DFT results

Crystal  Symmetry  Case  Functional  Lattice constant a [Å]  Lattice constant b [Å]  Lattice constant c [Å]  Density [g/cm³]  Mean distance to the nearest neighbour [Å]  Shortest distance from Pt to its first shell of neighbours [Å]
IrPt4Al7  #10  at a pressure of 16 GPa  DFT-PBE  5.060  4.151  9.267  10.18  2.435  2.407